orthorhombic PrCoGe2 [#63] was studied in r²SCAN, where its average volume per atom equals 18.8 Å³ per atom.

tetragonal Ru4Rh5 [#139] was studied in r²SCAN, where its average volume per atom equals 13.6 Å³ per atom.